Simulation summary

When the reaction RuCp(CO)* → Ru(Cp)* + CO* on Ru(10-11) is calculated with r2SCAN+rVV10//rev-vdW-DF2 (remark: this method puts whole depositions too far uphill), the ΔE of reaction with adsorbates at infinite separation is 0.05 eV.
When MoO(CH$_2$CHCH$_2$)(a) → Mo(CH$_2$CHCH$_2$)(a) + O(a) on the Mo(110) facet is calculated with r2SCAN+rVV10//rev-vdW-DF2 (remark: this method puts whole depositions too far uphill), the ΔE of reaction with adsorbates at infinite separation is 0.11 eV.